Computed values

Q: What does HSE06 hybrid DFT give for Al$_3$IrMg$_2$ (R$\bar{3}$m)?
A: The calculated band gap E$_g$ is 0.00 eV.

Task: estimate the PET-OMAD-S (machine-learned potential) result for SiCO$_4$ (C222$_1$).
Answer: V/N 10.1 Å^3/atom

Q: What does DFT (PBEsol) give for AgO (P42/mmc)?
A: The D(E) averaged from about 0.2 eV below to about 0.2 eV above E$_F$ is 0.440 states/eV per atom, the mean Fermi speed is 3.598 10⁵ m/s, the isotropically averaged Drude plasma energy is 3.403 eV, the bare in-plane plasma frequency ω$_p$,ab is 3.004 eV, the Drude ħω_p (c-axis component) is 4.085 eV and the (ρλ)_avg over directions is 16.92 10⁻¹⁶ Ω m².

Q: What does evGW0@PBEsol give for YCuSSe (Cmm2)?
A: The calculated minimum direct band gap is 1.836 eV.

Task: estimate the HSE06+BSE result for HgSrF$_4$ (P4/mmm).
Answer: binding energy E$_{bind}$ of the lowest momentum-direct exciton 1.384 eV, reflectivity at 589 nm 7.052 % and refractive index n (λ = 589 nm) 1.723

Task: estimate the SG4 result for Au$_2$Ca$_5$O$_8$ (I4/mmm).
Answer: calculated band gap E$_g$ 1.28 eV

Task: estimate the DFT (PBEsol) result for RaAuSeF (P4/nmm) (-1% biaxial strain in the (110) plane).
Answer: ΔE vs. the undeformed cell 0.763 meV per atom and mean in-plane stress σ$_∥$ (positive = tensile) -0.552 GPa

Q: What does HSE06 hybrid DFT give for ZnSe (P6$_3$/mmc) (remark: doubtful)?
A: The calculated minimum direct band gap is 1.744 eV.
In experiments on ZnSe (cubic, F-43m), the band gap is 2.67 eV (300 K).

Task: estimate the r2SCAN meta-GGA result for Cu2GaAlSe4 (I-4) (+3.6% shear strain between [110] and [001]).
Answer: lowest zone-center optical phonon frequency (negative if imaginary) 65.03 cm^-1

Task: estimate the DFT (PBEsol) result for Ga$_3$B$_3$As$_4$Sb$_2$ (P3m1).
Answer: C$_{44}$ 45.37 GPa, polycrystalline Poisson's ratio ν (Hill average) 0.252, theoretical Vickers hardness (H$_v$, empirical model) 7.341 GPa, polycrystalline P-wave velocity 5.131 km s⁻¹, shear sound speed (polycrystalline) 2.956 km s⁻¹ and Debye characteristic temperature from elastic data 362.9 K

Task: estimate the HSE06 hybrid DFT result for YAgZnAl2 (I4mm).
Answer: formation energy from the elements -0.39 eV atom⁻¹

Task: estimate the HSE06 hybrid DFT result for GaInSb$_2$ (P3m1).
Answer: V/N 32.0 Å^3/atom